Simulation summary

r2SCAN+rVV10 run on α-cristobalite SiO2(101) with 4.9 single silanols per nm², etch step (*CH2)2(*O)SiF + HF(g) + H2O(g) → (*CH2)(*O)SiF2 + *CH3 + H2O(g) (HF breaking the Si-C back bond, with H2O as the proton's relay; CH2 in place of two of the site's O neighbours), 1.63 nm² cell finished: ν_imag of the transition state (lower bound) = 760 cm^-1